Calculated properties

Q: What does HSE06 with spin–orbit coupling give for silver thioarsenite (space group R3c, rhombohedral)?
A: The ni at 900 K is 5.5e+14 cm⁻³.

Q: What does HSE06 with spin–orbit coupling give for Li8Pb3 (space group R-3m, rhombohedral)?
A: The ni at 300 K is 3e+21 cm⁻³, the ni at 600 K is 3e+21 cm⁻³ and the ni at 900 K is 3e+21 cm⁻³.

Q: What does r2SCAN with spin–orbit coupling give for BaAl2Te4 (space group P4/nbm, tetragonal)?
A: The ni at 900 K is 1.1e+15 cm⁻³.

Task: estimate the HSE06 with spin–orbit coupling result for ScRh3C (space group Pm-3m, cubic).
Answer: ni at 300 K 5.9e+19 cm⁻³, ni at 600 K 9.5e+19 cm⁻³ and ni at 900 K 1.8e+20 cm⁻³

Q: What does r2SCAN with spin–orbit coupling give for L12 scandium trialuminide (space group Pm-3m, cubic) (remark: The undoped crystal's own electrons and holes change the coefficient by 10 μV/K or more up to 10²¹ per cm³ at 300 K, up to 10²¹ at 600 K and up to 10²¹ at 900 K, and the second set's often at heavier doping and lower temperature too. Those values hang on the overlap, and on giving electrons and holes the same relaxation time. r2SCAN can close a real gap. HSE06 gives these bands no gap)?
A: The ni at 300 K is 6e+21 cm⁻³, the ni at 600 K is 6e+21 cm⁻³ and the ni at 900 K is 6.1e+21 cm⁻³.

Q: What does r2SCAN with spin–orbit coupling give for β-germanium diselenide (space group P2_1/c, monoclinic)?
A: The ni at 900 K is 3.5e+15 cm⁻³.

Q: What does HSE06 with spin–orbit coupling give for NaNbS2 (space group P6_3/mmc, hexagonal)?
A: The ni at 600 K is 1.8e+15 cm⁻³ and the ni at 900 K is 1.3e+17 cm⁻³.

Task: estimate the HSE06 with spin–orbit coupling result for Ca5As4 (space group Cmce, orthorhombic).
Answer: ni at 600 K 7.8e+16 cm⁻³ and ni at 900 K 1.9e+18 cm⁻³

Task: estimate the r2SCAN with spin–orbit coupling result for TlHoS2 (space group R-3m).
Answer: ni at 900 K 4.8e+15 cm⁻³

Q: What does HSE06 with spin–orbit coupling give for HT-TiPtGe?
A: The ni at 300 K is 5.9e+19 cm⁻³, the ni at 600 K is 1.6e+20 cm⁻³ and the ni at 900 K is 3.2e+20 cm⁻³.

Task: estimate the HSE06 with spin–orbit coupling result for Ba3AlSb3 (space group Cmce, orthorhombic).
Answer: ni at 600 K 2e+16 cm⁻³ and ni at 900 K 6.2e+17 cm⁻³

Q: What does HSE06 with spin–orbit coupling give for ZnGeSe2 (space group P3m1, trigonal)?
A: The ni at 900 K is 5.6e+15 cm⁻³.